Calculated properties

At the PBEsol level, cubic Pu₄As₃P (Pm-3m, No. 221) shows a N(E) within ~0.4 eV of EF of 3.029 states/eV per atom, a spin polarization around the Fermi energy of 96.44 %, a polycrystalline shear modulus in the Voigt-Reuss-Hill approximation of 50.82 GPa, a VRH Young's modulus of 126.9 GPa, a highest Γ-point phonon frequency of the simulation cell of 210.9 cm^-1 and a largest single-site spin moment (m_max) of 4.630 Bohr magnetons. According to HSEsol, a neutral N vacancy (site 2 of 4) in W2N3 (Cm) (30-atom cell) has a N(E) within ~0.4 eV of EF of 0.136 states/eV per atom. According to HSE06, tetragonal BaMgGe (P4/nmm, No. 129) has a N(E) within ~0.4 eV of EF of 0.082 states/eV per atom. According to PBEsol, a V_Sb⁰ center in orthorhombic ZrNbSb (Pnma, No. 62) (calculated in a cell of 24 atoms) has a N(E) within ~0.4 eV of EF of 0.612 states/eV per atom. According to PBEsol, D022 NbAl₃ has a N(E) within ~0.4 eV of EF of 0.177 states/eV per atom. At the HSE06 level, a V_Ni⁰ center (site 4 of 4) in tetragonal TiNi₉Sb₂ (P4/mmm, No. 123) (calculated in a cell of 48 atoms) shows a N(E) within ~0.4 eV of EF of 0.414 states/eV per atom. According to r2SCAN, a V_Cu⁰ center in tetragonal Ag₂CuSn (P4/mmm, No. 123) (calculated in a cell of 32 atoms) has a N(E) within ~0.4 eV of EF of 0.292 states/eV per atom. According to r²SCAN+rVV10+SOC, a Nb_Ta center in hexagonal TaWS₂Te₂ (P-6m2, No. 187) (with 25% niobium) (remark: doubtful: the cells may differ in a second way, such as a distortion that only some of them made, so their differences needn't come from the stated change) has a N(E) within ~0.4 eV of EF of 0.523 states/eV per atom. At the HISS level, trigonal Hf₂Ta₂SSe₇ (P3m1, No. 156) shows a N(E) within ~0.4 eV of EF of 0.290 states/eV per atom. At the PBEsol level, a Ru_V center in α-Sr₂VO₄ (I4/mmm, No. 139) (1 in every 5 substituted) shows a N(E) within ~0.4 eV of EF of 0.245 states/eV per atom, a spin polarization around the Fermi energy of 63.84 %, a total spin magnetic moment of the cell of 2 Bohr magnetons and a largest single-site spin moment (m_max) of 0.464 Bohr magnetons. At the PBEsol level, tetragonal Ni₉Zn₂Sb (P4/mmm, No. 123) shows a N(E) within ~0.4 eV of EF of 1.060 states/eV per atom, a spin polarization around the Fermi energy of -29.62 % and a largest single-site spin moment (m_max) of 0.429 Bohr magnetons. At the PBEsol level, a V_Ge⁰ center (next to 1 C) in monoclinic Ge₃SiC (C2/m, No. 12) (calculated in a cell of 30 atoms) shows a N(E) within ~0.4 eV of EF of 0.230 states/eV per atom. According to PBEsol, Zr substituting for Cr in C15 NbCr2 (Fd-3m) (1 in 16) has a N(E) within ~0.4 eV of EF of 1.027 states/eV per atom. At the LDA+SOC level, Hf substituting for Ta (site 5 of 5) in Ta5Nb3W8 (Cmm2) (20% Hf) shows a N(E) within ~0.4 eV of EF of 0.790 states/eV per atom. According to HISS, a Mn_Fe center in cubic ZrFe₄Au (F-43m, No. 216) (1 in every 16 substituted) (remark: doubtful: the cells may be in different spin or electronic states, so their differences needn't come from the stated change) has a N(E) within ~0.4 eV of EF of 0.308 states/eV per atom, a spin polarization around the Fermi energy of 9.79 %, a total spin magnetic moment of the cell of 45.1 Bohr magnetons and a largest single-site spin moment (m_max) of 3.974 Bohr magnetons. At the MS1 level, a Mo_Ta center in tetragonal TaNbAl₂ (P4/mmm, No. 123) (1 in every 8 substituted) shows a N(E) within ~0.4 eV of EF of 0.491 states/eV per atom.